{"formula": "a-InGaZnO4 at a low density of 4.75 g/cm³", "case": "Zn atom (bonded to 4 O; 3.27 Å from the defect) at an O vacancy holding one H (charge +1; as H on metal; the missing O was bonded to 2 In and 1 Ga; nearest metals Ga at 1.9 Å, In at 2.4 Å, In at 2.9 Å, Zn at 3.3 Å and Zn at 4.0 Å)", "xc": "LAK on r²SCAN geometries", "remark": "such values missed their lab check; a learned potential made the glass", "quadrupole coupling C_Q of ⁶⁷Zn [MHz]": 43.6}
{"formula": "amorphous In-Ga-Zn-O (In:Ga:Zn = 1:2:1)", "case": "Zn atom (bonded to 4 O; 2.37 Å from the defect) at an O vacancy (charge +2; the missing O was bonded to 1 Ga and 3 Zn; nearest metals Zn at 2.2 Å, Zn at 2.4 Å, Ga at 2.7 Å, Zn at 2.9 Å and In at 3.5 Å)", "xc": "LAK on r²SCAN geometries", "remark": "such values missed their lab check; a learned potential made the glass", "quadrupole coupling C_Q of ⁶⁷Zn [MHz]": 46.9}